Computed values

CaAgAs [P6<sub>3</sub>/mmc, no. 194]
functional: DFT (LDA)
density ρ: 5.918 g/cm3
average nearest-neighbor distance: 2.735 Å
cell parameter a: 4.377 Å
c: 7.539 Å
average distance from the Ca site to its 12 nearest neighbors: 3.152 Å

Pt3Al7 [Im-3m], -2% biaxial strain in the (110) plane
functional: DFT (LDA)
density ρ: 8.015 g/cm3
average nearest-neighbor distance: 2.504 Å
shortest Pt–neighbor distance in the first coordination shell: 2.492 Å
maximum first-shell bond length around platinum: 2.761 Å
ε<sub>⊥</sub> (normal to the (110) plane): 2.070 %

K<sub>2</sub>TaVO<sub>6</sub> [Fm-3m, no. 225]
functional: DFT (PBEsol)
density ρ: 5.746 g/cm3
average nearest-neighbor distance: 2.073 Å
cell parameter a: 7.772 Å
average distance from the V site to its 6 nearest neighbors: 1.891 Å

MoReSn<sub>2</sub>Se<sub>8</sub> [P3m1, no. 156]
functional: rev-vdW-DF2
density ρ: 6.971 g/cm3
average nearest-neighbor distance: 2.655 Å
cell parameter a: 3.563 Å
c: 24.94 Å
average distance from the Se site to its 3 nearest neighbors: 2.657 Å

LaYTi2O6 [P-3m1]
functional: DFT (PBE)
density ρ: 5.097 g/cm3
average nearest-neighbor distance: 2.057 Å
cell parameter a: 3.637 Å
c: 11.93 Å
average distance from the Ti site to its 5 nearest neighbors: 2.041 Å

TiAl<sub>4</sub> [R-3m, no. 166]
functional: DFT (PBE)
density ρ: 3.098 g/cm3
average nearest-neighbor distance: 2.796 Å
cell parameter a: 2.932 Å
c: 33.65 Å
average distance from the Ti site to its 6 nearest neighbors: 2.801 Å

GePb<sub>4</sub>C<sub>5</sub> [R3m, no. 160]
functional: rev-vdW-DF2
density ρ: 9.468 g/cm3
average nearest-neighbor distance: 2.188 Å
cell parameter a: 2.964 Å
c: 66.48 Å
mean distance between the Pb site and its first-shell neighbors: 3.031 Å

TiSiO<sub>4</sub> (titanium orthosilicate) [I-4, no. 82]
functional: DFT (PBE)
density ρ: 1.850 g/cm3
average nearest-neighbor distance: 1.662 Å
cell parameter a: 5.621 Å
c: 7.951 Å
average distance from the Ti site to its 4 nearest neighbors: 1.810 Å

Ga<sub>3</sub>InN<sub>4</sub> [Cm, no. 8]
functional: DFT (r2SCAN)
density ρ: 6.374 g/cm3
average nearest-neighbor distance: 1.968 Å
cell parameter a: 12.06 Å
lattice parameter b: 3.266 Å
c: 5.681 Å
β angle of the conventional unit cell: 117.8 °

LiGaF<sub>4</sub> [R-3m, no. 166]
functional: DFT (PBE)
density ρ: 4.006 g/cm3
average nearest-neighbor distance: 2.018 Å
cell parameter a: 3.693 Å
c: 16.07 Å
average distance from the Ga site to its 8 nearest neighbors: 2.103 Å

Fe<sub>4</sub>Pt [R-3m, no. 166]
functional: DFT (PBE)
density ρ: 10.90 g/cm3
average nearest-neighbor distance: 2.484 Å
cell parameter a: 4.155 Å
c: 12.79 Å
average distance from the Pt site to its 8 nearest neighbors: 2.577 Å

InBiNi2O6 [R3]
functional: DFT (PBEsol)
density ρ: 8.312 g/cm3
average nearest-neighbor distance: 1.994 Å
cell parameter a: 5.314 Å
c: 13.17 Å
average distance from the Bi site to its 6 nearest neighbors: 2.333 Å

PbGeSi<sub>10</sub> [Cm, no. 8]
functional: DFT (r2SCAN)
density ρ: 3.591 g/cm3
average nearest-neighbor distance: 2.377 Å
cell parameter a: 14.62 Å
lattice parameter b: 3.916 Å
c: 9.427 Å
β angle of the conventional unit cell: 106.1 °

NiSnTa2O8 [C2/m]
functional: DFT (PBE)
density ρ: 6.532 g/cm3
average nearest-neighbor distance: 1.888 Å
cell parameter a: 8.888 Å
lattice parameter b: 5.938 Å
c: 6.432 Å
β angle of the conventional unit cell: 91.71 °

Cd<sub>3</sub>BN<sub>3</sub> [P4/mmm, no. 123]
functional: DFT (PBEsol)
density ρ: 6.958 g/cm3
average nearest-neighbor distance: 1.894 Å
cell parameter a: 3.308 Å
c: 8.508 Å
mean distance between the Cd site and its first-shell neighbors: 2.376 Å

RuSi [F-43m]
functional: DFT (r2SCAN)
density ρ: 5.810 g/cm3
average nearest-neighbor distance: 2.289 Å
cell parameter a: 5.285 Å
min. NN distance for Ru: 2.289 Å
expt.: RuSi (FeSi type, P213): density = 8.25 g/cm³